Calculated properties

According to GGA-PBEsol, CaPb₃F₈ (space group Pm3̄m, No. 221) has a relative permittivity εr (electronic contribution, averaged over directions) of 3.167, an orientationally averaged refractive index in the long-wavelength limit of 1.780 and a refractive index difference ne − no of 0.000.
At the GGA-PBEsol level, ordered Cd₀.₂Zn₀.₈Se₀.₆Te₀.₄ (space group Imm2, No. 44) (remark: doubtful) shows a relative permittivity εr (electronic contribution, averaged over directions) of 8.395, a directionally averaged lattice thermal conductivity κL at 300 K of 5.705 W/mK, an isotopically pure lattice thermal conductivity κ_pure at 300 K, averaged over x, y and z of 5.849 W/mK and an orientationally averaged refractive index in the long-wavelength limit of 2.897.
According to r2SCAN+D3(BJ), K₂GeBr₄ (space group C2/m, No. 12) (-1% biaxial strain in the (001) plane) has a relative permittivity εr (electronic contribution, averaged over directions) of 3.768 and an orientationally averaged refractive index in the long-wavelength limit of 1.941.
According to r2SCAN+D3(BJ), KY₂NbO₆ (space group C2/m, No. 12) has a relative permittivity εr (electronic contribution, averaged over directions) of 3.824 and an orientationally averaged refractive index in the long-wavelength limit of 1.955.
According to GGA-PBEsol, ordered In₀.₂₅Al₀.₇₅N (space group R3m, No. 160) (remark: doubtful) has a relative permittivity εr (electronic contribution, averaged over directions) of 5.444 and an orientationally averaged refractive index in the long-wavelength limit of 2.333.
At the r²SCAN level, YSc₂In₂N₅ (space group Cm, No. 8) shows a relative permittivity εr (electronic contribution, averaged over directions) of 8.380 and an orientationally averaged refractive index in the long-wavelength limit of 2.895.
According to GGA-PBEsol, Ag2SiS3 (space group Cmc21) has a relative permittivity εr (electronic contribution, averaged over directions) of 7.496 and an orientationally averaged refractive index in the long-wavelength limit of 2.738.
According to GGA-PBEsol, MgCdSeS (space group Cc) has a relative permittivity εr (electronic contribution, averaged over directions) of 5.480 and an orientationally averaged refractive index in the long-wavelength limit of 2.341.
According to r²SCAN, Rb₂AcYTe₃S (space group Pm, No. 6) has a relative permittivity εr (electronic contribution, averaged over directions) of 5.115 and an orientationally averaged refractive index in the long-wavelength limit of 2.262.
According to r²SCAN, Cs₂CaCl₄ (space group I4/mmm, No. 139) has a relative permittivity εr (electronic contribution, averaged over directions) of 2.463, an orientationally averaged refractive index in the long-wavelength limit of 1.569 and a refractive index difference ne − no of 0.001.
According to r²SCAN, ordered Cs₀.₂₅K₀.₂₅Rb₀.₅BrF (space group Amm2, No. 38) has a relative permittivity εr (electronic contribution, averaged over directions) of 2.696 and an orientationally averaged refractive index in the long-wavelength limit of 1.642.
According to GAM, RbAgS (space group P6₃/mmc, No. 194) (remark: doubtful) has a relative permittivity εr (electronic contribution, averaged over directions) of 6.066 and an orientationally averaged refractive index in the long-wavelength limit of 2.463.